Formula & Space group & Method & Result \\
\hline
BaSrPt & R3m & r2SCAN & theoretical density 5.50 g/cm³; formation energy with respect to competing phases 21 meV atom⁻¹; E_coh per atom 3.86 eV per atom; DOS at the Fermi level 0.38 per eV per atom \\
CsYSe2 & P6_3/mmc & r2SCAN & formation energy per atom -2.0 eV per atom \\